Calculated properties

marcasite-type nickel diselenide, (001) surface, 5.4 Å thick by r²SCAN -> mean nearest-neighbor separation 2.327 angstrom, film thickness (nucleus to nucleus) 3.622 angstrom, smallest interatomic separation 2.251 angstrom
AlB$_2$P$_2$As (I$\bar{4}$m2), (100) surface, 5.2 Å thick by r²SCAN -> mean nearest-neighbor separation 2.058 angstrom, smallest interatomic separation 1.923 angstrom
BaPt$_4$Si$_4$ (I4/m), (100) surface, 12.7 Å thick by r²SCAN -> mean nearest-neighbor separation 2.472 angstrom, film thickness (nucleus to nucleus) 11.23 angstrom, smallest interatomic separation 2.318 angstrom
Zr2VSe6 (R-3), sheet, 1 layer by r2SCAN+D3(BJ) -> mean nearest-neighbor separation 2.579 angstrom, distance between the outermost atomic planes 3.117 angstrom, lattice parameter a 6.364 angstrom
TiMoSn (I4/mmm), (110) surface, 8.9 Å thick by r²SCAN -> mean nearest-neighbor separation 2.714 angstrom, film thickness (nucleus to nucleus) 7.090 angstrom, smallest interatomic separation 2.564 angstrom
Ti2MoCu (Fm-3m), (110) surface, 4.3 Å film by r²SCAN -> mean nearest-neighbor separation 2.506 angstrom, film thickness (nucleus to nucleus) 2.019 angstrom, smallest interatomic separation 2.489 angstrom
thallium chloroplatinate (Fm$\bar{3}$m), (111) surface, 22.4 Å thick by HSE06 -> mean nearest-neighbor separation 2.569 angstrom, film thickness (nucleus to nucleus) 19.92 angstrom, smallest interatomic separation 2.313 angstrom
Sb$_2$SeTe$_2$ (P$\bar{1}$), two-dimensional crystal, layer count 2 by r2SCAN+D3(BJ) -> mean nearest-neighbor separation 2.920 angstrom, distance between the outermost atomic planes 17.58 angstrom, average interlayer distance d 10.18 angstrom
TaWS$_4$ (Pmmn), two-dimensional crystal, thickness 1 layer by r2SCAN+D3(BJ) -> mean nearest-neighbor separation 2.422 angstrom, distance between the outermost atomic planes 3.117 angstrom, lattice parameter a 3.258 angstrom, lattice constant b 5.656 angstrom
AsTe2, (0001) film, about 11 Å thick, with S for the outermost Te by PBEsol -> mean nearest-neighbor separation 2.663 angstrom, distance between the outermost atomic planes 7.024 angstrom, nearest-neighbour distance from a substitution site to the rest of the slab 2.538 angstrom
Ta$_4$NiP (P4/mcc), (101) surface, 7.6 Å thick by r²SCAN -> mean nearest-neighbor separation 2.512 angstrom, film thickness (nucleus to nucleus) 6.353 angstrom, smallest interatomic separation 2.396 angstrom
Sc2IrO6 (P42/mnm), (001) surface, 4.7 Å film by r²SCAN -> mean nearest-neighbor separation 1.941 angstrom, film thickness (nucleus to nucleus) 2.865 angstrom, smallest interatomic separation 1.913 angstrom
Ni$_2$Ge$_3$O$_8$ (C2/m), (110) surface, 14.6 Å thick by HSE06 -> mean nearest-neighbor separation 1.863 angstrom, film thickness (nucleus to nucleus) 13.72 angstrom, smallest interatomic separation 1.711 angstrom
Bi$_3$Te$_4$ (R$\bar{3}$m), two-dimensional crystal, thickness 1 layer by r2SCAN+D3(BJ) -> mean nearest-neighbor separation 3.096 angstrom, distance between the outermost atomic planes 10.79 angstrom, lattice parameter a 4.540 angstrom
TaCo$_2$Te$_3$ (P2$_1$/m), two-dimensional crystal, layer count 2 by r2SCAN+rVV10 -> mean nearest-neighbor separation 2.562 angstrom, distance between the outermost atomic planes 10.88 angstrom, average interlayer distance d 6.984 angstrom
half-Heusler TiRhSb, (110) surface, 4.3 Å thick by r²SCAN -> mean nearest-neighbor separation 2.418 angstrom, film thickness (nucleus to nucleus) 2.683 angstrom, smallest interatomic separation 2.291 angstrom
Ti$_3$Ru (Cmcm), (010) surface, 17.7 Å thick by r²SCAN -> mean nearest-neighbor separation 2.618 angstrom, film thickness (nucleus to nucleus) 15.48 angstrom, smallest interatomic separation 2.554 angstrom
In4PAs3 (R-3m), (10-10) surface, 5.7 Å film by PBEsol -> mean nearest-neighbor separation 2.651 angstrom, film thickness (nucleus to nucleus) 6.241 angstrom, smallest interatomic separation 2.296 angstrom
SrMgAu (Pnma), (001) surface, 4.5 Å film by r²SCAN -> mean nearest-neighbor separation 2.832 angstrom, film thickness (nucleus to nucleus) 3.195 angstrom, smallest interatomic separation 2.695 angstrom
Zr$_2$Ge, (100)-oriented film, roughly 10 Å in thickness, outermost Zr sites occupied by Hf by PBEsol -> mean nearest-neighbor separation 2.784 angstrom, distance between the outermost atomic planes 8.191 angstrom, nearest-neighbour distance from a substitution site to the rest of the slab 2.863 angstrom
thenardite-type cadmium orthosilicate, (001) surface, 11.8 Å thick by HSE06 -> mean nearest-neighbor separation 1.804 angstrom, film thickness (nucleus to nucleus) 10.49 angstrom, smallest interatomic separation 1.636 angstrom
K$_2$Li$_2$HfSe$_4$ (C2/m), (010) surface, 4.0 Å thick by HSE06 -> mean nearest-neighbor separation 2.634 angstrom, film thickness (nucleus to nucleus) 4.380 angstrom, smallest interatomic separation 2.453 angstrom
MoCo$_2$Pt, (100)-oriented film, roughly 7 Å in thickness, outermost Co sites occupied by Ir by PBEsol -> mean nearest-neighbor separation 2.532 angstrom, distance between the outermost atomic planes 5.625 angstrom, nearest-neighbour distance from a substitution site to the rest of the slab 2.508 angstrom
ZnSnO3 (R3m), sheet, 1 layer by r2SCAN+D3(BJ) -> mean nearest-neighbor separation 2.014 angstrom, distance between the outermost atomic planes 4.358 angstrom, lattice parameter a 3.244 angstrom